Simulation summary

formula & case & theory & remark & result \\
\hline
pristine W(110) & reaction MoCl5 → MoCl5* (between the inhibitors) at a full inhibitor layer of iodoethane (bound by EtI → C2H4* + I* + ½ H2; 2.7 per nm²), A = 1.48 nm², P = 10 Pa & transition-state theory on r²SCAN+rVV10 & not checked against measurements; from a constrained structure, not a true saddle; the inhibitors move aside, over an unknown barrier; the top may be a constrained point on the way into the layer; with estimated vibrations & log10(k_rev/s⁻¹) at 400 °C 6.5 \\
bare Ru(0001) & reaction HfCp(NMe2)3 → C11H22HfN3* + H* (by C-H scission; HfCp(NMe2)3 = (cyclopentadienyl)tris(dimethylamido)hafnium) at a full inhibitor layer of 2,2,6,6-tetramethyl-3,5-heptanedione (enol) (bound by Hthd → C11H19O2* + ½ H2; 1.9 per nm²), 1.57 nm² cell, gas at 10 Pa & transition-state theory on rev-vdW-DF2//r²SCAN+rVV10 & not checked against measurements; a product has no bond to the surface, and might desorb; with estimated vibrations & log10(k_rev/s⁻¹) at 250 °C 6.7 \\
pristine Mo(110) & reaction Mo(CO)6 → Mo(CO)5* + CO* at a full inhibitor layer of (dimethylamino)trimethylsilane (bound by SiMe3(NMe2) → SiC5H14N* + ½ H2; 2.0 per nm²), A = 1.54 nm², P = 10 Pa & transition-state theory on optB88-vdW//r²SCAN+rVV10 & not checked against measurements; from a constrained structure, not a true saddle; the inhibitors move aside, over an unknown barrier; the rate leaves out the wait in a deeper state, so may be far too fast; the top may be a constrained point on the way into the layer; with estimated vibrations & log10(k_rev/s⁻¹) at 250 °C -22.7; log10 of the reactive sticking probability at 250 °C -9.7 \\
a-HfO2 with an OH site density of 6.7 sites/nm² & reaction O-H* + SiMe2(nBu)(NMe2) → O-SiMe2(nBu)* + HNMe2 (SiMe2(nBu)(NMe2) = butyl(dimethylamino)dimethylsilane), A = 1.19 nm², P = 10 Pa & transition-state theory on rev-vdW-DF2//r²SCAN+rVV10 & this method missed its lab check on sticking probabilities; one patch of a glass that a learned potential made & log10(k_rev/s⁻¹) at 250 °C -5.7; log10 of the reactive sticking probability at 250 °C -8.3 \\
pristine Cu(111) & reaction HfCp(NMe2)3 → C11H22HfN3* + H* (by C-H scission; HfCp(NMe2)3 = (cyclopentadienyl)tris(dimethylamido)hafnium) at a full inhibitor layer of pyrrole (bound by pyrrole → C4H4N* + ½ H2; 4.0 per nm²), less one molecule per cell,, A = 1.48 nm², P = 10 Pa & transition-state theory on rev-vdW-DF2//r²SCAN+rVV10 & not checked against measurements; a product has no bond to the surface, and might desorb; with estimated vibrations & log10(k_rev/s⁻¹) at 250 °C 10.6 \\
a-Al2O3 with an OH site density of 7.2 sites/nm² & reaction WF6 → WF5* + F* at a full inhibitor layer of bis(dimethylamino)dimethylsilane (bound by SiMe2(NMe2)2 + H* → SiC4H12N* + C2H7N; 1.8 per nm²), A = 1.11 nm², P = 10 Pa & transition-state theory on optB88-vdW//r²SCAN+rVV10 & not checked against measurements; a product has no bond to the surface, and might desorb; a surface atom is drawn up, over an unknown barrier; from a constrained structure, not a true saddle; one patch of a glass that a learned potential made; other bonds change too; the slab has a lower form; the top may be a constrained point on the way into the layer; with estimated vibrations & log10(k_rev/s⁻¹) at 400 °C -2.2 \\
a-SiO2 with an OH site density of 4.1 sites/nm² & reaction O-H* + Hf(NEtMe)4 → O-Hf(NEtMe)3* + HNEtMe (Hf(NEtMe)4 = tetrakis(ethylmethylamido)hafnium) at a full inhibitor layer of trimethoxy(propyl)silane (bound by Si(nPr)(OMe)3 + H* → SiC5H13O2* + CH4O; 2.8 per nm²), less one molecule per cell,, A = 1.45 nm², P = 10 Pa & transition-state theory on r²SCAN+rVV10 & not checked against measurements; from a constrained structure, not a true saddle; one patch of a glass that a learned potential made; the slab has a lower form; with estimated vibrations & log10(k_rev/s⁻¹) at 250 °C 5.6; log10 of the reactive sticking probability at 250 °C -3.6 \\
hydroxylated m-ZrO2(-111) surface (4.5 bridging OH/nm²) & reaction HfI4 → HfI3* + I*, A = 1.33 nm², P = 10 Pa & transition-state theory on r²SCAN+rVV10 & this method missed its lab check on sticking probabilities & log10(k_rev/s⁻¹) at 250 °C 7.5 \\
pristine TiN(100) & reaction RuCp2 → C10H9Ru* + H* (by C-H scission, with the H going to the surface's N; RuCp2 = bis(cyclopentadienyl)ruthenium) at a full inhibitor layer of ethanol (bound by EtOH → C2H5O* + ½ H2; 6.7 per nm²), less one molecule per cell,, A = 1.78 nm², P = 10 Pa & transition-state theory on rev-vdW-DF2//r²SCAN+rVV10 & not checked against measurements; a lower path may exist; with estimated vibrations & log10(k_rev/s⁻¹) at 250 °C 12.0 \\
a-Ta2O5 with an OH site density of 4.7 sites/nm² & reaction pyridine → C5H5N(H)* (in which the surface's O-H bond parts, with what it took from the surface in brackets), A = 1.27 nm², P = 10 Pa & transition-state theory on ωB97M-V//r²SCAN+rVV10 & r2SCAN+rVV10 missed its lab check on sticking probabilities; from a constrained structure, not a true saddle; one patch of a glass that a learned potential made; the product isn't quite the equation's; the slab has a lower form; with estimated vibrations & log10(k_rev/s⁻¹) at 250 °C 12.4 \\
amorphous WO3 with 4.1 OH per nm² (a model of tungsten's native oxide) & reaction O-H* + SiMe2(NMe2)2 → O-SiMe2(NMe2)* + HNMe2 (with further changes of bonds; SiMe2(NMe2)2 = bis(dimethylamino)dimethylsilane), 1.46 nm² cell, gas at 10 Pa & transition-state theory on optB88-vdW//r²SCAN+rVV10 & r2SCAN+rVV10 missed its lab check on sticking probabilities; a lower path may exist; one patch of a glass that a learned potential made; other bonds change too; the saddle may be that of another motion & log10(k_rev/s⁻¹) at 250 °C 2.6; log10 of the reactive sticking probability at 250 °C 0.0 \\
amorphous Si3N4 surface with 4.3 NH2 nm⁻² and 4.3 NH nm⁻² & reaction N-H* + Hf(OtBu)4 → N-Hf(OtBu)3* + tBuOH (Hf(OtBu)4 = tetrakis(tert-butoxo)hafnium) at a full inhibitor layer of acetylacetone (enol) (bound by Hacac + NH2* → C5H7O2* + NH3; 3.4 per nm²), less one molecule per cell,, A = 1.16 nm², P = 10 Pa & transition-state theory on optB88-vdW//r²SCAN+rVV10 & not checked against measurements; a higher saddle may lie on the way; its edge-sharing tetrahedra may be unusually reactive; one patch of a glass that a learned potential made; the slab has a lower form; with estimated vibrations & log10(k_rev/s⁻¹) at 250 °C 12.8; log10 of the reactive sticking probability at 250 °C -32.1 \\